Crystal, Symmetry, Case, Method, Remark, Result, expt.
triclinic Ba3(VO)2(PO4)4, P-1, "Ba-site vacancy, 2i site at (0.42, 0.79, 0.41)", HSE06 hybrid DFT, -, transition level above valence band (+2/-2) 1.27 eV; transition level below conduction band (+2/-2) 1.95 eV, -
tetragonal Ag2CdSnTe4, I-42m, -, r²SCAN+rVV10, -, energy above hull 26 meV/atom; cohesive energy 2.87 eV/atom; density 5.97 g/cm³; formation energy with spin-orbit coupling -0.217 eV/atom, -
monoclinic HfO2, P21/c, Sr on Hf's site next to Y on Hf's site, PBE0, the host may rearrange around Sr_Hf–Y_Hf(0); the host may rearrange around Sr_Hf(+1), binding energy (positive if they attract) (Sr_Hf(+1) + Y_Hf(-1) → Sr_Hf–Y_Hf(0)) 0.52 eV, -
(0001) rhombohedral ordered Hf0.5Ti0.5N surface, R-3m, terminated by a half layer of Ti over N, r2SCAN meta-GGA, -, surface energy 3.0 J/m², -
Magnéli phase V5O9, P-1, -, r2SCAN meta-GGA, -, energy of formation -2.7 eV per atom, formation enthalpy = -3380.4 kJ/mol (298 K)
Y3Ag3Ga8, Immm, "(011) surface, ending in half a plane of Ga over Ga and Y and, on the other side, ending in half a plane of Ga over Ga and YAg", r2SCAN meta-GGA, -, mean surface energy 1.12 J/m²; mean tensile surface stress averaged over directions 1.7 N/m, -
BN, F-43m, "Hf migration by the vacancy mechanism, zinc-blende, on B's site, paired with a vacancy of B, charge -2", HSE06 hybrid DFT, -, migration barrier (in all three dimensions) 5.21 eV, -
τ-Co20Al3B6, -, "neutral B-site vacancy, B-rich regime", r2SCAN meta-GGA, -, defect formation energy 1.6 eV, -
(1 0 0) tetragonal Ag2CuTaTe4 surface, P-42m, "terminated by a half layer of Ag over 2 Te, from the bulk band edges", HSE06 hybrid DFT, -, ionization potential 4.5 eV, -
(1 0 0) cubic NbCoRuZn surface, F-43m, terminated by a half layer of CoRu over NbZn, r2SCAN meta-GGA, -, tensile surface stress averaged over directions 2.3 N/m, -
hexagonal Sr3SbBO3, P6_3/mmc, "Si dopant on a B site, at the allowed chemical potentials that minimize its formation energy", r²SCAN with HSE06 band edges, -, formation energy with Fermi level in mid gap 1.42 eV, -
(2 0 -1) monoclinic TaNbO5 surface, Cc, "terminated by a half layer of O over Nb and 2 O, from the bulk band edges", r2SCAN meta-GGA, -, electron affinity 5.7 eV, -